WPaRb2O6 in Fm-3m, No. 225 was studied in DFT (r2SCAN), where its number of electrons in occupied 5d states per W atom equals 3.3, its centroid of the occupied W 5d PDOS (EF = 0) equals -5.90 eV, its number of electrons in occupied 2p states per O atom equals 4.8 and its centroid of the occupied O 2p PDOS (EF = 0) equals -4.94 eV.
Fe9Ti7O24 in P1 was studied in r²SCAN+U, where its effective mass of holes at 4° to the b-axis equals 19 mₑ and its m* of holes at 2° from the normal to (001) equals 34 mₑ.
Within r²SCAN+SOC, NpBiSrO6 in P-31c, No. 163 is found to have a r2SCAN gap with SOC of 1.16 eV.
Within DFT (r2SCAN), CsCl-type TmCd in Pm-3m is found to have a mean net atomic charge of Tm from Bader analysis of 1.41 e and a mean net atomic charge of Cd from Bader analysis of -1.41 e.
CuBiLi4O6 in C2, No. 5 was studied in DFT (r2SCAN), where its number of electrons in occupied 6s states per Bi atom equals 1.0, its occupied Bi 6s band center relative to the valence band maximum equals -8.78 eV, its number of electrons in occupied 6p states per Bi atom equals 1.1, its occupied Bi 6p band center relative to the valence band maximum equals -4.21 eV, its number of electrons in occupied 3d states per Cu atom equals 8.9 and its occupied Cu 3d band center relative to the valence band maximum equals -3.34 eV.
Within DFT (r2SCAN), Y3La2S4 in C2/m, No. 12 is found to have a ħω_p of 3.54 eV, an RMS Fermi velocity of 4.78 ×10⁵ m/s, a resistivity–mean free path product (ρλ) of 20.1 ×10⁻¹⁶ Ω m², a ħω_p,min of 2.98 eV, a largest principal value of ωp of 4.08 eV and a ρ × λ (best axis) of 16.0 ×10⁻¹⁶ Ω m².
Sn6Fe6Tm in P6/mmm, No. 191 was studied in DFT (r2SCAN), where its unscreened Drude ħω_p equals 2.36 eV, its unscreened plasma energy (minimum over polarisation directions) equals 2.19 eV, its lowest bulk plasmon energy equals 15.80 eV, its solar-weighted absorptance of an optically thick sample equals 46 %, its light transmittance τv of a 10 nm layer equals 21 % and its spectral width of the hyperbolic regime equals 0.00 eV.
Within r²SCAN+U, Mn3Nb(PO4)4 in P1 is found to have a pressure derivative of the band gap of 9.6 meV/GPa, a calculated band gap volume deformation potential of -0.42 eV, a calculated aV (lowest direct gap) of -0.37 eV, a log-log slope of magnetic moment versus volume of 0.04 and a modulus of hydrostatic compression of 44.0 GPa.